Simulation summary

compound & symmetry & functional & remark & result \\
\hline
In & Pm-3m & r2SCAN meta-GGA & doubtful & mean Fermi velocity 14.05 10⁵ m/s \\
B2 VMn & - & DFT-LDA & - & mean Fermi velocity 5.462 10⁵ m/s; shear modulus (Hill average) 130.3 GPa; Young's modulus (Hill average) 338.8 GPa; elastic constant C11 558.8 GPa; elastic constant C12 143.7 GPa; elastic constant C44 94.55 GPa \\
Cu1 O2 Sn1 & P4mm, No. 99 & DFT-LDA & - & mean Fermi velocity 3.589 10⁵ m/s \\
Co1 Fe2 Ni1 & P4/mmm, No. 123 & rSCAN & doubtful & mean Fermi velocity 2.915 10⁵ m/s \\